Ag<sub>2</sub>CdGeTe<sub>3</sub>Se in P1 by r2SCAN+rVV10 => shear modulus 13 GPa, modulus of elasticity in tension 36 GPa
HfTa<sub>2</sub>Te<sub>6</sub> in C2/m by r2SCAN+rVV10 => shear modulus 21 GPa, modulus of elasticity in tension 52 GPa
Y<sub>2</sub>B<sub>4</sub>C in Pbam by DFT (r2SCAN) => shear modulus 128 GPa, modulus of elasticity in tension 305 GPa
Heusler Fe<sub>2</sub>VGa by DFT (r2SCAN) => shear modulus 97 GPa, modulus of elasticity in tension 242 GPa
ScHf2Sn in Cmcm by DFT (r2SCAN) => shear modulus 52 GPa, modulus of elasticity in tension 130 GPa
FeGa<sub>3</sub> (iron trigallide) in P4<sub>2</sub>/mnm by DFT (r2SCAN) => shear modulus 75 GPa, modulus of elasticity in tension 186 GPa
FeCo<sub>4</sub>Ni<sub>8</sub> in I4/m by DFT (r2SCAN) => shear modulus 106 GPa, modulus of elasticity in tension 273 GPa
orthorhombic distrontium silicide by DFT (r2SCAN) => shear modulus 19 GPa, modulus of elasticity in tension 47 GPa